DFT results

hydrogen transfer from adsorbed Ta(NH3)F2 to the N-terminated ε-TaN(10-11) surface to form adsorbed Ta(NH2)F2 was studied in RPBE//rev-vdW-DF2, where its energy barrier for the surface reaction from the adsorbed initial state equals 0.81 eV.
Within PBE0-D3(BJ), the gas-phase reaction Ni(CO)3(PMe3) → Ni(CO)2(PMe3) + CO is found to have a R(Ni-C_LG) in the reactant, LG = leaving group of 1.780 angstrom, a total Wiberg-Mayer bond order to the leaving ligand of 0.67, a relaxed force constant of the bond that breaks of 255 N/m, a net charge on the dissociating ligand in the undissociated reactant from Bader analysis of -0.20 e and a vertical electronic dissociation energy (unrelaxed fragments) of 187 kJ/mol.
Within r²SCAN, Os on Hf's site in monoclinic HfO2 in P21/c (net spin 2 μB at charge 0 and 1 μB at charge -1) (remark: the host also self-traps holes; such values missed their lab check) is found to have a luminescence band width at 0 K for capture of a hole by the defect with charge -1 of 0.49 eV.
the aqueous conversion of [Cu(H2O)4]⁺ (tetrahedral, singlet) to [Cu(H2O)2]⁺ (linear, singlet) (balanced by liquid water) was studied in r²SCAN-D4/SMD//B3LYP-D4 with no outer waters (remark: not checked against measurements), where its standard Gibbs energy difference (products − reactants) at 25 °C equals 0.8 kJ/mol.